AgBiCl2S (space group Cmcm, orthorhombic), N_S center by HSE06 -> transition level above valence band (0/-1) 0.41 eV, transition level below conduction band (0/-1) 1.55 eV
SrMg11Ag (space group C2/m), (010) surface, ending in half a plane of Mg over 2 Mg and 2 Mg by r²SCAN -> surface energy 0.84 J/m2
AlCuSTe (space group Cc, monoclinic), Te_S center by r2SCAN with HSE06 band edges -> transition level above valence band (0/-2) 2.43 eV, transition level below conduction band (0/-2) 0.05 eV
BaAl2Te4 (space group P4/nbm), interstitial Te, in the growth that favours it most by r2SCAN+rVV10 with HSE06 band edges -> formation energy with Fermi level at valence band top (charge +2) -0.99 eV, formation energy with Fermi level at valence band top (charge +1) 0.23 eV, formation energy with Fermi level at valence band top (charge 0) 1.46 eV, formation energy with Fermi level at valence band top (charge -1) 3.26 eV, formation energy with Fermi level at valence band top (charge -2) 5.76 eV
(110) Pt8Ti surface (space group I4/mmm, tetragonal), top layer 3 Pt, then TiPt2 by r²SCAN -> work function 5.39 eV
(110) Sb2Zn3 surface (space group C2/m, monoclinic), top layer Sb, then Zn by r2SCAN+rVV10 -> surface energy 0.49 J/m2
ClHSSr (space group C2/m, monoclinic) by r2SCAN+rVV10 -> formation energy -1.72 eV/atom
alarsite (AlAsO4), Mg_Al center, at the allowed chemical potentials that minimize its formation energy by r2SCAN with HSE06 band edges (remark: further charges may be stable) -> formation energy with Fermi level at valence band top (charge +3) 3.14 eV, formation energy with Fermi level at valence band top (charge +2) 2.35 eV, formation energy with Fermi level at valence band top (charge +1) 3.12 eV, formation energy with Fermi level at valence band top (charge 0) 2.23 eV, formation energy with Fermi level at valence band top (charge -1) 4.54 eV